Pm-3m BaNbO3(110) on R-3m Bi(0001) was studied in r2SCAN+rVV10, where its ideal work of separation equals 0.487 J m⁻², its shortest interfacial contact distance equals 2.72 Å and its contact potential across the interface equals -0.754 eV.

Within HSE06 with spin–orbit coupling, the GaAs1−xPx (x = 0.0625)–InxAl1−xP (x = 0.125) heterointerface, (001) orientation, at the in-plane lattice constant of GaAs is found to have a CBO (In0.125Al0.875P − GaAs0.9375P0.0625) of -0.231 eV, a VBO (GaAs0.9375P0.0625 − In0.125Al0.875P) of 0.826 eV, a calculated energy gap of GaAs0.9375P0.0625 of 1.35 eV and a calculated energy gap of In0.125Al0.875P of 1.95 eV.

zincblende GaAs (F-43m) was studied in G₀W₀@r2SCAN (with r2SCAN's spin-orbit coupling added), where its calculated energy difference between the lowest direct and fundamental quasiparticle gaps (G₀W₀ including spin–orbit coupling) equals 0.00 eV.

Within r2SCAN+rVV10 with HSE06 band edges, P-3m1 MgO2H2(0001) on P-3m1 CaZn2As2(0001) is found to have a VBO (MgO2H2 − CaZn2As2) of -2.00 eV and a CBO (MgO2H2 − CaZn2As2) of 3.33 eV.

Within r2SCAN+rVV10 with HSE06 band edges, Fm-3m AgCl(100) on Amm2 BaTiO3(100) is found to have a VBO (AgCl − BaTiO3) of 1.46 eV and a CBO (AgCl − BaTiO3) of 0.301 eV.

Pnma SrHfO3(101) on P42/nmc HfO2(001) was studied in r2SCAN+rVV10, where its ideal work of separation equals 1.81 J m⁻², its shortest interfacial contact distance equals 2.00 Å and its interface dipole potential step ΔV equals -0.766 eV.

monoclinic KBeAs (C2/m) was studied in DFT (r2SCAN), where its mean atomic volume equals 24.4 Å³ per atom.

a film of fcc Cu(111) on rhombohedral YOF(0001) was studied in r2SCAN+rVV10, where its shortest interfacial contact distance equals 2.39 Å and its interface dipole potential step ΔV equals 0.846 eV.

Within HSE06 with spin–orbit coupling, the In0.5Al0.4375Ga0.0625As–GaAs1−xSbx (x = 0.9375) heterointerface, (001) orientation, at the in-plane lattice constant of InP is found to have a CBO (GaAs0.0625Sb0.9375 − In0.5Al0.4375Ga0.0625As) of 0.444 eV, a VBO (In0.5Al0.4375Ga0.0625As − GaAs0.0625Sb0.9375) of -1.06 eV, a calculated energy gap of In0.5Al0.4375Ga0.0625As of 1.30 eV and a calculated energy gap of GaAs0.0625Sb0.9375 of 0.688 eV.

a film of M-LiTa3O8(110) on cubic CdS(110) was studied in r2SCAN+rVV10, where its ideal work of separation equals 0.469 J m⁻², its shortest interfacial contact distance equals 2.29 Å and its interface dipole potential step ΔV equals -1.28 eV.

Within a dielectric-dependent hybrid with spin–orbit coupling, the KTaO3–KNbxSb1−xO3 (x = 0.75) heterointerface, (001) orientation, at the in-plane lattice constant of Ba0.5Ca0.5Hf0.5Sn0.5O3 (remark: this method failed a lab check: barrier for electrons) is found to have a CBO (KNb0.75Sb0.25O3 − KTaO3) of -0.565 eV.

cubic PbS(100) deposited on cubic AgBr(100), lattice match 2 was studied in r2SCAN+rVV10 with HSE06 band edges, where its VBO (PbS − AgBr) equals 0.777 eV and its CBO (PbS − AgBr) equals -0.724 eV.

a film of fcc Pd(100) on cubic CaS(100) was studied in r2SCAN+rVV10 (remark: this method failed a lab check: work of separation), where its ideal work of separation equals 1.54 J m⁻².

hexagonal Ti2InN(0001)/zinc-blende BeTe(110) was studied in r2SCAN+rVV10 with HSE06 band edges (remark: this method failed a lab check: a barrier's change between two metals on one substrate), where its electron injection barrier equals 0.952 eV and its hole injection barrier equals 1.43 eV.

the SrSi/SiGe(001) contact was studied in DFT (r2SCAN), where its interfacial energy equals 0.173 J m⁻².

P63/mmc Cr2AlC(0001) on Pmc21 AlGaN2(100) [wurtzite (11-20)] was studied in r2SCAN+rVV10 (remark: this method failed a lab check: work of separation), where its ideal work of separation equals 3.17 J m⁻².

the TiGe2/ZnS(001) contact was studied in r2SCAN with HSE06 band edges (remark: this method failed a lab check: a barrier's change between two contacts on one III–V crystal; this method failed a lab check: a barrier's change between two nitrides or other such compounds on Si or Ge), where its electron injection barrier equals 1.21 eV and its hole injection barrier equals 2.15 eV.

a film of cubic KBr(100) on hexagonal BaAgSb(10-10) was studied in r2SCAN+rVV10, where its ideal work of separation equals 0.350 J m⁻², its shortest interfacial contact distance equals 2.70 Å and its interface dipole potential step ΔV equals -1.92 eV.

Within DFT (r2SCAN), Pt4InSn (Cm) is found to have a calculated VBM–CBM gap of 0.00 eV.

Within r2SCAN+rVV10 with HSE06 band edges, Fm-3m AgBr(100) on F-43m ZnSe(100) is found to have a VBO (AgBr − ZnSe) of -0.787 eV and a CBO (AgBr − ZnSe) of -1.18 eV.

Within DFT (PBEsol), the (210) surface of TaCoSi (Pnma) (no spin) is found to have an E_vac − E_F of 4.72 eV.

Within DFT (r2SCAN), hexagonal Ti2FeSb2 (P-6m2) (remark: the magnetic order is undecided) is found to have a magnetization M of 0.00 μ_B/atom.

R-3 MgTiO3(0001) on R-3c TeO3(0001) was studied in r2SCAN+rVV10 with HSE06 band edges, where its VBO (MgTiO3 − TeO3) equals -0.700 eV and its CBO (MgTiO3 − TeO3) equals 1.42 eV.

Within r2SCAN+rVV10, a film of fcc Pt(111) on hexagonal MoS2(0001) (remark: this method failed a lab check: work of separation) is found to have an ideal work of separation of 1.04 J m⁻².

Within r2SCAN+rVV10 with HSE06 band edges, cubic NiAl(110)/cubic BaZrO3(100) (remark: this method failed a lab check: a barrier's change between two metals on one substrate) is found to have an electron injection barrier of 1.16 eV and a hole injection barrier of 3.52 eV.

Within G0W0 with spin-orbit coupling, tetragonal Sr(BF4)2 (P-4n2) is found to have a calculated VBM–CBM gap of 13.68 eV.

hexagonal ZrAl3 (P6_3/mmc) was studied in DFT (r2SCAN), where its bulk modulus B_0 equals 110 GPa.

cubic NaCl(100) deposited on olivine-type Ca2GeO4(100) was studied in r2SCAN+rVV10 with HSE06 band edges, where its VBO (NaCl − Ca2GeO4) equals -0.499 eV and its CBO (NaCl − Ca2GeO4) equals 0.733 eV.

Fm-3m LiF(100) on I4/m Ba2CaWO6(110) was studied in r2SCAN+rVV10 with HSE06 band edges, where its VBO (LiF − Ba2CaWO6) equals -3.40 eV and its CBO (LiF − Ba2CaWO6) equals 4.21 eV.

a film of α-BiTaO4(010) on cubic ZnAl2O4(111) was studied in r2SCAN+rVV10, where its shortest interfacial contact distance equals 1.68 Å.

Within r2SCAN+rVV10, a film of monoclinic Pb2O3(10-2) on orthorhombic PbZrO3(011) is found to have an ideal work of separation of 1.15 J m⁻², a shortest interfacial contact distance of 2.15 Å and an interface dipole potential step ΔV of -0.506 eV.

Within r2SCAN+rVV10, a film of cubic LaB6(111) on trigonal MgBr2(0001) (remark: this method failed a lab check: work of separation) is found to have an ideal work of separation of 0.256 J m⁻².